Formula & Symmetry & Theory & Volume per atom [Å3/atom] \\
\hline
triclinic SbOCl$_5$ & P$\bar{1}$ & r2SCAN+D4 & 25 \\